Simulation summary

r2SCAN+U+rVV10 gives monoclinic FeGa₂Cl₈ in C2/c, monoclinic a net moment of 0.00 μB per atom. DFT-r2SCAN gives orthorhombic La₃Co in Cmcm, orthorhombic a net moment of 0.11 μB per atom. DFT-r2SCAN predicts that orthorhombic Mn₃NiAs₂ in Pmc2₁, orthorhombic has a net moment of 0.00 μB per atom. DFT-r2SCAN gives Co5Ir4 in I4/mmm a net moment of 1.11 μB per atom. DFT-r2SCAN gives hexagonal Sc₂IrAl₃ in P6₃/mmc, hexagonal a net moment of 0.05 μB per atom. DFT-r2SCAN predicts that Nb3Fe8In in P3m1 has a net moment of 1.40 μB per atom. DFT-r2SCAN gives Sr3Ir4Zn2 in C2/m a net moment of 0.12 μB per atom. DFT-r2SCAN predicts that hexagonal Sc₆AlAs₂ in P6̄2m, hexagonal has a net moment of 0.66 μB per atom. DFT-r2SCAN predicts that orthorhombic Li₂PaO₃ in Cmmm, orthorhombic has a net moment of 0.00 μB per atom. r2SCAN+rVV10 gives monoclinic Rb₂Np₂TiS₆ in C2/m, monoclinic a net moment of 0.73 μB per atom. DFT-r2SCAN predicts that tetragonal MoFe₂Ni in I4̄m2, tetragonal has a net moment of 0.92 μB per atom. r2SCAN+U predicts that SrV3O8 in C2/m has a net moment of 0.08 μB per atom. DFT-r2SCAN predicts that tetragonal MnPd₆Bi in P4/mmm, tetragonal has a net moment of 0.61 μB per atom. DFT-r2SCAN predicts that tetragonal Rh₂AuIn in P4/mmm, tetragonal has a net moment of 0.17 μB per atom. DFT-r2SCAN predicts that Ba2RhN2 in I4/mmm has a net moment of 0.20 μB per atom. DFT-r2SCAN predicts that Th2Mn2Ge2C in C2/m has a net moment of 0.00 μB per atom. r2SCAN+U gives NaPuF4 in P4/mmm a net moment of 0.00 μB per atom. r2SCAN+rVV10 gives rhombohedral TlZn₂NpBr₈ in R3̄, rhombohedral a net moment of 0.33 μB per atom. DFT-r2SCAN gives orthorhombic CuMnPtS₄ in Imma, orthorhombic a net moment of 0.00 μB per atom. DFT-r2SCAN gives rhombohedral Rb₂PbPu₃O₁₂ in R3̄m, rhombohedral a net moment of 0.00 μB per atom. DFT-r2SCAN predicts that BaMnGe2S6 in C2/c has a net moment of 0.00 μB per atom. DFT-r2SCAN predicts that monoclinic Sc₃Co₂Sn₄ in C2/m, monoclinic has a net moment of 0.00 μB per atom. r2SCAN+rVV10 predicts that orthorhombic Rb₂TiVS₄ in Fddd, orthorhombic has a net moment of 0.38 μB per atom. DFT-r2SCAN predicts that tetragonal HfZrCuZn in P4mm, tetragonal has a net moment of 0.20 μB per atom. DFT-r2SCAN predicts that cubic Ba₁₂Pd₆Sb in Im3̄, cubic has a net moment of 0.05 μB per atom. DFT-r2SCAN predicts that trigonal SrRhRuO₆ in P312, trigonal has a net moment of 0.00 μB per atom. DFT-r2SCAN gives V2AlB6 in P6/mmm a net moment of 0.00 μB per atom. DFT-r2SCAN gives monoclinic Ba₂RhF₈ in C2/m, monoclinic a net moment of 0.00 μB per atom. DFT-r2SCAN predicts that monoclinic La₈CoAu₂ in C2/m, monoclinic has a net moment of 0.14 μB per atom. r2SCAN+U gives BaCu(SeO3)2 in P21/c a net moment of 0.10 μB per atom. DFT-r2SCAN predicts that tetragonal Cr₃Mn₂N in P4₁, tetragonal has a net moment of 0.00 μB per atom. DFT-r2SCAN predicts that tetragonal Nb₂VIr in P4₂/mmc, tetragonal has a net moment of 0.00 μB per atom.